Computed values

DFT (r2SCAN) gives PtY2B10 (space group Pbam) a ratio of absorption cross-section to particle volume for a small sphere suspended in water at wavelengths of 400 to 700 nm of 15 μm²/μm³ and a ratio of absorption cross-section to particle volume for a small sphere suspended in water at wavelengths of 700 to 1350 nm of 9.3 μm²/μm³. DFT (r2SCAN) gives IrMgLa2Sr (space group P4/mmm) a ratio of absorption cross-section to particle volume for a small sphere suspended in water at wavelengths of 400 to 700 nm of 26 μm²/μm³ and a ratio of absorption cross-section to particle volume for a small sphere suspended in water at wavelengths of 700 to 1350 nm of 6.3 μm²/μm³.